beta-Si3N4, phosphorus–phosphorus complex (P_Si–P_Si), overall spin moment 1 μB when the defect charge is +1, 0 μB when it is 0, metastable arrangement when it is 0 / HISS (remark: one charge is never the lowest (negative U); this method missed its lab check) / trap level Et − Ev (+1/0) 3.52 eV / trap depth Ec − Et (+1/0) 3.11 eV
sphalerite ZnSe, rhenium replacing zinc (Re_Zn) / DD-RSH-CAM (remark: spin-orbit coupling matters here, and is left out; less sure for a partly filled d or f shell; a charge may not be stable) / trap level Et − Ev (+3/+2) 0.21 eV / trap depth Ec − Et (+3/+2) 2.87 eV
4H-SiC, magnesium–carbon complex (Mg_Si–C_i), cubic-like Si lattice site (k), N↑ − N↓ = 1 at charge +1 and 0 at charge 0 (moments in μB), local-minimum but not lowest-energy structure at charge +1 / DD-r2SCAN / trap level Et − Ev (+1/0) 0.38 eV / trap depth Ec − Et (+1/0) 3.12 eV
rhombohedral LaAlO3, calcium–vacancy complex (Ca_La–v_O), most stable geometry for each charge state / DFT-HSE06 (remark: not checked against measurements) / trap level Et − Ev (+1/0) 3.81 eV
rutile TiO2 in P4_2/mnm, rhodium replacing titanium (Rh_Ti), N↑ − N↓ equivalent to 3 μB at q = +2 and 2 μB at q = +1 / DD-r2SCAN (remark: depends on the cell's size; the host itself traps this carrier about as well) / trap level Et − Ev (+2/+1) 0.51 eV / trap depth Ec − Et (+2/+1) 2.96 eV
diamond cubic Si in Fd-3m, selenium–vacancy pair (Se_Si–v_Si), most stable geometry for each charge state / DFT-r2SCAN (remark: the spin is unsure) / trap level Et − Ev (+1/0) 0.33 eV / rate of change with pressure of ET − EV for the (+1/0) level 3 meV/GPa / d[EC − ε(+1/0)]/dP -20 meV/GPa
YAl3N4 in Cm, Pt on Y's site, an ordered alloy / r2SCAN with HSE06 band edges (remark: spin-orbit coupling matters here, and is left out; less sure for a partly filled d or f shell; the host's gap may be too narrow) / trap level Et − Ev (-1/-2) 2.99 eV / trap depth Ec − Et (-1/-2) 0.72 eV
A-type La2O3, vanadium replacing lanthanum, N↑ − N↓ equivalent to 0 μB at q = +2 and 1 μB at q = +1 / DFT-HSE06 / trap level Et − Ev (+2/+1) 2.51 eV / trap depth Ec − Et (+2/+1) 2.72 eV
baddeleyite-type HfO2, silicon–hydrogen complex (Si_Hf–H_i), N↑ − N↓ equivalent to 1 μB at q = 0 and 0 μB at q = -1 / HISS (remark: one charge is never the lowest (negative U); this method missed its lab check) / trap level Et − Ev (0/-1) 2.92 eV / trap depth Ec − Et (0/-1) 3.66 eV
interstitial Zn in amorphous SiOCN containing 11% H, average of the lowest-energy sites of the cells / r2SCAN+rVV10 on r2SCAN geometries (remark: not checked against measurements; the glass is a bond-switching model) / trap level Et − Ev (+2/0) 0.99 eV
Mo atom added to borophosphosilicate glass (3 B : 2 P : 14 Si), average of the lowest-energy sites of the cells / DD-PBE0 on r2SCAN geometries (remark: not checked against measurements; the glass is a bond-switching model; an electronic state is unsure; this method may prefer other sites) / trap level Et − Ev (+1/0) 6.23 eV
cristobalite-like GeSe2 in I-42d, tellurium replacing selenium (Te_Se) / DFT-HSE06 (remark: the host's gap may be too narrow) / trap level Et − Ev (+1/0) 0.15 eV / trap depth Ec − Et (+1/0) 2.30 eV